First-principles data

Compound	Symmetry	System	Functional	Result
SrPbAs	Cmcm, #63	-	PBEsol	bulk modulus 41 GPa
RbHgScF<sub>6</sub>	P312, #149	ε_[11-20] = -2.4%, uniaxial	LDA	calculated band gap 3.4 eV